First-principles data

[DFT (PBEsol)] manganese cobalt nickel phosphide (Mn₂CoNiP₂) in P2₁/m, #11: a-axis lattice constant = 5.779 Å, lattice constant b = 3.410 Å, cell length c = 6.618 Å, lattice angle β of the conventional cell = 90.44 deg